First-principles data

formula & space group & system & functional & remark & result \\
\hline
O on N's site in a stack of amorphous HfO2 and amorphous SiO2 between TiN(001) electrodes with 1.7 more O per nm² & - & in the electrode's outer plane at interface 1 (with the amorphous HfO2), at a site bonded to 5 Ti, 8.6×10¹³ per cm² & LAK & one site in one model & Bader charge of the O atom -1.41 e \\
O on N's site in a stack of monoclinic HfO2(010) between TiN(001) electrodes with 3.7 more O per nm² & - & 4.2 Å inside the electrode from interface 1, at a site bonded to 6 Ti, 9.4×10¹³ per cm² & PBEsol & one site in one model & Bader charge of the O atom -1.41 e \\
O on N's site in a stack of orthorhombic Hf0.5Zr0.5O2 between TiN(111) electrodes with 5.6 more O per nm² & - & 3.5 Å inside the electrode from interface 1, at a site bonded to 6 Ti, 6.3×10¹³ per cm² & PBEsol & one site in one model & Bader charge of the O atom -1.39 e \\
interstitial O in a stack of monoclinic HfO$_2$(010) sandwiched between Mo(110) electrodes & - & 3.4 Å inside the electrode from interface 1, 9.4×10¹³ per cm² & LAK & one site in one model & Bader charge of the O atom -1.29 e \\
O adatom on a freestanding 2H-MoTe$_2$ monolayer & - & - & HSE06 & the same atoms are lower as another defect; such sites, shapes and spins missed their lab check & Bader charge of the O atom (charge -1) -1.10 e \\
alpha-trisilicon tetranitride & P31c & O$_{N}$ defect, on the 6c site with 3 Si neighbours at a mean 1.73 Å & r2SCAN & - & Bader charge of the O atom (defect charge +1) -1.72 e; Bader charge of the O atom (defect charge -1) -1.70 e \\
interstitial O in a stack of amorphous SiO2 between Mo(110) electrodes with 1.8 more O per nm² & - & 3.3 Å inside the electrode from interface 1, 8.9×10¹³ per cm² & LAK & one site in one model & Bader charge of the O atom -1.32 e \\
Cr on W's site beside O on Se's site in free-standing monolayer 2H-WSe2 & - & - & HSE06 & such sites, shapes and spins missed their lab check & Bader charge of the O atom (charge -2) -1.18 e \\
interstitial O in a stack with an a-HfO$_2$ dielectric, TaN(001) top and bottom electrodes and 4.8 extra O per nm² & - & 3.2 Å inside the electrode from interface 1, 8.0×10¹³ per cm² & PBEsol & one site in one model & Bader charge of the O atom -1.23 e \\
TaC(001)/m-HfO$_2$(001)/TaC(001) stack with an interstitial O & - & 3.9 Å inside the electrode from interface 2, 7.5×10¹³ per cm² & PBEsol & one site in one model & Bader charge of the O atom -1.26 e \\